First-principles data

1. Co3Pd [P4/mmm], neutral O interstitial, 32-atom cell, Co-rich: r2SCAN+rVV10 (remark: doubtful: it includes the strain energy of another functional's geometry) E_f 1.56 eV
2. InGa6AsSb6 [P1, triclinic], neutral native As interstitial (As(i)), 42 atoms per supercell, pure elements as reference: DFT-PBEsol E_f 1.75 eV